Calculated properties

Calculations on Sn<sub>3</sub>SiO<sub>5</sub> in No. 13 with r2SCAN+rVV10 yield an energy of formation of -1.94 eV per atom.
Measurements on FeMoO4 (phase not stated) find a formation enthalpy of -1075 kJ/mol (298 K). Calculations on ferrous molybdate in No. 13 with r2SCAN+U yield an energy of formation of -1.85 eV per atom.